{"compound": "cubic ScPtPdIn intermetallic", "space_group": "F-43m", "system": "-3.6% biaxial strain in the (111) plane", "method": "HSE06 hybrid DFT", "computed band gap [eV]": 0.00}
{"compound": "orthorhombic NbMoW intermetallic", "space_group": "Imma", "method": "vdW-DF2", "computed band gap [eV]": 0.00}
{"compound": "tetragonal CdNa2GeSe4", "space_group": "I-4", "method": "HSE06 hybrid DFT", "computed band gap [eV]": 2.53}
{"compound": "tetragonal ZrIr2Pd intermetallic", "space_group": "P4/mmm", "method": "HSE12s", "computed band gap [eV]": 0.00}
{"compound": "trigonal hafnium tantalum carbide HfTa5C6", "space_group": "P-3m1", "method": "WC", "computed band gap [eV]": 0.00}
{"compound": "orthorhombic SiTe2", "space_group": "Ibam", "method": "HSE06+D3", "computed band gap [eV]": 1.14}
{"compound": "triclinic calcium gold fluoride CaAuF5", "space_group": "P-1", "system": "+1% biaxial strain in the (001) plane, other dimensions held", "method": "GGA-PBEsol", "computed band gap [eV]": 2.50}
{"compound": "tetragonal strontium tungsten oxide SrWO4", "space_group": "I4_1/a", "system": "on the lattice of BaWO4", "method": "DD-r2SCANH+SOC", "computed band gap [eV]": 7.84}
{"compound": "orthorhombic BiSbS3", "space_group": "Pmn2_1", "method": "DFT-LDA", "computed band gap [eV]": 1.06}
{"compound": "L12 TaRh3", "space_group": "Pm-3m", "system": "+6.75% shear strain between [110] and [001]", "method": "HSE06 hybrid DFT", "computed band gap [eV]": 0.00}
{"compound": "tetragonal rubidium indium telluride RbInTe2", "space_group": "I4/mcm", "method": "HSE06 hybrid DFT", "computed band gap [eV]": 1.82}
{"compound": "monoclinic IrLiRb2I4Br2", "space_group": "C2/m", "method": "r2SCAN meta-GGA", "computed band gap [eV]": 1.79}
{"compound": "cubic calcium fluoride CaF2", "space_group": "Fm-3m", "system": "started as fluorite", "method": "MS-PBEl", "computed band gap [eV]": 7.80, "experimental value": "band gap 12.0 eV (approximate value)"}
{"compound": "full-Heusler SnPd2Hf", "system": "+0.8% biaxial strain in the (001) plane", "method": "HSE06 hybrid DFT", "computed band gap [eV]": 0.00}
{"compound": "SiGe", "space_group": "P-3m1", "system": "+1.5% biaxial strain in the (0001) plane", "method": "M05", "computed band gap [eV]": 1.47, "experimental value": "Si0.5Ge0.5 (alloy, amorphous): optical gap 1.43 eV (film, hydrogenated a-Si,Ge:H, about 50 at.% Ge, magnetron sputtered, Tauc plot)"}
{"compound": "rhombohedral Cd5S2Se3", "space_group": "R3m", "method": "PBEsol0+SOC", "computed band gap [eV]": 1.99}